[r²SCAN+rVV10] fluorinated α-Al2O3(0001), with 15.3 F per nm², ligand transfer F* + AlCl(CH3)2 → Cl* + AlF(CH3)2, which hands Cl to a top Al atom (originally bonded to 3 O and 3 F; already with 1 Cl in place of as many F), 1.37 nm² cell (remark: a surface atom is also pulled from its site; the product has a lower form): bond length of the newly formed Cl–Al bond in the product state = 2.06 angstrom
[r²SCAN+rVV10] sixfold-coordinated site on the α-AlF₃ (01-12) surface, ligand transfer F* + SiCl3(CH3) → Cl* + SiFCl2(CH3), which hands Cl to a top Al atom (originally bonded to 6 F), 1.92 nm^2 surface supercell: bond length of the newly formed Cl–Al bond in the product state = 2.14 angstrom